r2SCAN+rVV10 with HSE06 band edges run on AgGaSiSe4 (I-4), H_i finished: ε(+/-) − Ev = 1.43 eV, Ec − ε(+/-) = 1.22 eV